Crystal & Space group & Case & Theory & Surface energy [J/m2] \\
\hline
FeNi & Pmma, orthorhombic & (011) face & r²SCAN & 2.32 \\
Al$_{2}$IrO$_{6}$ & P4$_{2}$/mnm, tetragonal & (110) face & r²SCAN & 1.00 \\
InSn$_{3}$Sb & C2/m, monoclinic & (60$\bar{1}$) face & r²SCAN+rVV10 & 0.69 \\
KCuTe & P6$_{3}$/mmc, hexagonal & (11$\bar{2}$4) face & r²SCAN+rVV10 & 0.45 \\